DFT results

With PET-MAD (a learned potential), we obtain for atomic oxygen on the W monolayer supported on Ir/Pt(111) at a strain of +0.6% an adsorption energy E_ads of O at 1/4 monolayer of -5.47 eV, an E_ads(O) from 1/4 to 1/2 ML of -5.54 eV, a differential adsorption energy of oxygen on going from 1/2 to 1 monolayer of -5.00 eV and a vertical vibrational frequency of oxygen at a coverage of 1/4 monolayer of 529 cm^-1.

Calculations on a Σ5(310) grain boundary in Mo with S in hole 1 and S in hole 2 with PET-MAD (a learned potential) yield a segregation energy normalized by the number of defects of -2.13 eV, a grain boundary energy of -2.70 J/m² and an excess volume Vex of 1.78 angstrom.

With HSE06 hybrid DFT, we obtain for Ga hopping along O-Y(for Si⁴⁺)-O at a Si(110)/SiO2 interface, model C (around 2: Si-O-Si 123° and 140°) at +4.0% strain a ΔE of the hop of 0.243 eV and an E_mig of 0.304 eV.

Calculations on O hopping along Si¹⁺-CH2(for O)-Si³⁺ at a Si(001)/SiO2 interface, model B (across 31: Si-O-Si 167°) at +7.0% strain with PET-MAD (a learned potential, repeats: 2x2x1) yield a ΔE of the hop of -0.461 eV and an E_mig of 2.80 eV.

Calculations on the O-decorated (11-24) grain boundary of Ru (interstitial site no. 1) with PET-MAD (a learned potential) yield a segregation energy normalized by the number of defects of -0.97 eV and an excess volume Vex of 0.418 angstrom.

Calculations on the As dopant occupying Si site 1 in layer 4 of an amorphous Ti0.33(Si,Ge)0.67 contact to Si0.5Ge0.5 (1 Ge and 3 Si nearest neighbors, sample 4) with PET-MAD (a learned potential, unrelaxed) yield a segregation energy with respect to a bulk site of 0.0315 eV.

With PET-MAD (a learned potential), we obtain for As hopping along Si⁰-Si³⁺-O at a Si(111)/SiO2 interface, model A (entry 13: Si-Si 2.34 Å, Si-O-Si 133°) at -8.1% strain with charge -1 a form. energy (ref. atom in c-Si and same-charge host) of 2.67 eV and a ΔE of the hop of 2.71 eV.

Calculations on Cu migration in charge state +1 along the Si⁰–Si²⁺–O path at the Si(001)/SiO2 interface (model A, entry 20, Si–Si bond length 2.36 Å, Si–O–Si bond angle 139°) with PET-MAD (a learned potential) yield a ΔE of the hop of 1.75 eV and an E_mig of 2.11 eV.

Calculations on Si hopping along Si³⁺-Si³⁺-O at a Si(001)/SiO2 interface, model B (entry 2: Si-Si 2.26 Å, Si-O-Si 125°) with charge +1 with HSE06 hybrid DFT yield a form. energy (ref. atom in c-Si and same-charge host) of 4.30 eV and an E_mig of 0 eV.

Calculations on S_Si at the a-Ti0.33Si0.67/Si contact (plane 2, site 1, 4 Si neighbours, sample 1) with r2SCAN meta-GGA yield a ΔV (doped − undoped) of 1.37 Å3, a residual ΔE after dopant removal of -9e-05 eV and a residual volume change after dopant removal (absolute value) of 0.13 Å3.

With BEEF-vdW (Quantum ESPRESSO), we obtain for O2 on Rh_ML/Pt(111) (θO = 3/8 ML, O away from the pair) a ΔE‡(O2 dissociation) of 0.00 eV, a dissociative adsorption energy of O2 of -3.13 eV and an electron work function prior to the arrival of O2 of 6.15 eV.

With r2SCAN meta-GGA, we obtain for the Ru(10-13) GB with S_i at site 1 and S_Ru at the large-volume site a segregation energy normalized by the number of defects of -1.56 eV, a grain boundary energy of -1.44 J/m², an excess volume Vex of 1.31 angstrom and a RA of 0.7071 fΩ m².

With PET-MAD (a learned potential), we obtain for a Σ3 (112) twin boundary in molybdenum with oxygen replacing the host atom at one spacious site per 2 boundary unit cells a segregation energy normalized by the number of defects of -0.364 eV and an excess volume Vex of 0.575 angstrom.

Calculations on O on Cu(111) under +1.5% strain with r2SCAN (VASP, four layers) yield an adsorption energy E_ads of O at 1/4 monolayer of -1.78 eV, a Δφ(θ = 1/4 ML) of 0.95 eV and a vertical vibrational frequency of oxygen at a coverage of 1/4 monolayer of 468 cm^-1.

Calculations on the Se_Si defect with 4 Ti and 2 Si in its coordination shell at site 8 in plane 1 of the Si/a-Ti0.50Si0.50 junction (wide sample 4) with PET-MAD (a learned potential, unrelaxed) yield a segregation energy with respect to a bulk site of -1.66 eV.

Calculations on H3Si-SnH3 bond activation by insertion of AlCl with HSE06 (Psi4) yield an insertion barrier height of 69.57 kJ/mol, a ΔE of reaction of -83.37 kJ/mol and a singlet-triplet energy difference of the attacking reactant of 269.79 kJ/mol.

With r2SCAN (VASP, relaxed, spin orbit: False), we obtain for the In dopant occupying Si site 1 in plane 1 of an amorphous Ti0.50Si0.50 contact to Si (2 Ti and 3 Si nearest neighbors, sample 15) a segregation energy with respect to a bulk site of -1.15 eV, a ΔSBH for electrons of -0.0904 eV and a ΔV (doped − undoped) of 4.06 Å3.

Calculations on O hopping along Si⁰-Si²⁺-O at a Si(001)/SiO2 interface, model B (entry 35: Si-Si 2.42 Å, Si-O-Si 145°) with charge +1 with r2SCAN (CP2K, relaxed) yield a form. energy (ref. atom in c-Si and same-charge host) of -1.54 eV and an E_mig of 6.23 eV.

With a tunnelling model on r2SCAN (VASP, relaxed), we obtain for As_Si at the a-Mo0.33Si0.67/Si contact (plane 2, site 4, 4 Si neighbours, sample 2) a log₁₀(ρc in Ω·cm²) of -9.25.

Calculations on interfacial B diffusing along the Ge-N-Si(II) pathway at SiO2/Si(001) strained by +7.0% (one Si(II) replaced by Ge and one O by N, model A, across site no. 14, θ(Si-O-Si) = 142°) with HSE06 (VASP, on relaxed structures) yield a ΔE of the hop of 0.549 eV and an E_mig of 2.22 eV.

Calculations on sample 15 of the Si/amorphous Ti0.50Si0.50 junction with Si replaced by Ga at site 10 of the film (neighbour shell of 6 Ti and 2 Si) with r2SCAN meta-GGA yield a ΔV (doped − undoped) of 1.77 Å3, a residual ΔE after dopant removal of 0.0015 eV and a residual volume change after dopant removal (absolute value) of 0.23 Å3.

With HSE06 hybrid DFT, we obtain for the germanium migration pathway O–Ge–O, with Ge in place of Si(IV), at the interface between (001) silicon and SiO2 at a strain of +1.0% (model A, around site 1, 118° and 132° Si–O–Si angles) a defect formation energy relative to the atom in c-Si of 3.10 eV and a ΔE of the hop of -0.601 eV.

With PET-MAD (a learned potential), we obtain for Si(111)/SiO2 interfacial Be jump (path Si⁰-Si³⁺-O, model E, entry no. 33, r(Si-Si) = 2.43 Å, θ(Si-O-Si) = 131°) a ΔE of the hop of -1.78 eV and an E_mig of 0.0322 eV.

With the mean of r2SCAN and BEEF-vdW, we obtain for oxygen on Sc(0001) at -4.5% strain an adsorption energy E_ads of O at 1/4 monolayer of -6.22 eV, a Δφ(θ = 1/4 ML) of 0.03 eV, a vertical vibrational frequency of oxygen at a coverage of 1/4 monolayer of 353 cm^-1 and an energy of surface–subsurface layer interchange in the presence of chemisorbed O of 0.00 eV per atom.

With r2SCAN (our DFT code, on a learned potential's structure, mesh ang: 40, transmission mesh ang: 200), we obtain for a Σ11(113) GB in rhodium a RA of 0.2001 fΩ m².

Calculations on As hopping along CH2(for O)-Si⁴⁺-O at a Si(111)/SiO2 interface, model D (around 27: Si-O-Si 148° and 131°) with PET-MAD (a learned potential) yield a defect formation energy relative to the atom in c-Si of 3.94 eV and a ΔE of the hop of 1.54 eV.

Calculations on O_ads on Ru(0001) covered with one monolayer of Zn (strain = -4.5%) with PET-MAD (a learned potential) yield an adsorption energy E_ads of O at 1/4 monolayer of -2.66 eV, an E_ads(O) from 1/4 to 1/2 ML of -2.07 eV, a differential adsorption energy of oxygen on going from 1/2 to 1 monolayer of 0.278 eV and a vertical vibrational frequency of oxygen at a coverage of 1/4 monolayer of 447 cm^-1.

With r2SCAN (CP2K, on a learned potential's structure), we obtain for boron migration via Si³⁺–Si³⁺–O in Si(001)/SiO2 interface model B (entry 2, d(Si–Si) = 2.26 Å, ∠Si–O–Si = 125°) a ΔE of the hop of -2.97 eV and an E_mig of 0 eV.

Calculations on W Σ13(510) GB + B_i (site 1) + O_i (site 2) with PET-MAD (a learned potential) yield a segregation energy normalized by the number of defects of -3.24 eV, a grain boundary energy of -1.83 J/m² and an excess volume Vex of 0.542 angstrom.

With ωB97M-V (Psi4, def2-TZVPD), we obtain for the insertion of SnI(SH) into H3Sn-OH a prereactive complex binding energy of 87.43 kJ/mol, an insertion barrier height of 13.76 kJ/mol and a ΔE of reaction of -50.37 kJ/mol.

Calculations on O* on Pd_ML/Ru(0001) after O2 exposure (1 L, T = 450 K) with kinetic Monte Carlo on the mean of r2SCAN and BEEF-vdW yield an atomic oxygen coverage Θ of 0.00 ML.

With the mean of r2SCAN and BEEF-vdW, we obtain for O* on Rh_ML/Ru/Rh(111) an adsorption energy E_ads of O at 1/4 monolayer of -1.82 eV, an E_ads(O) from 1/4 to 1/2 ML of -1.15 eV, a differential adsorption energy of oxygen on going from 1/2 to 1 monolayer of -0.311 eV and an energy of surface–subsurface layer interchange in the presence of chemisorbed O of -0.11 eV per atom.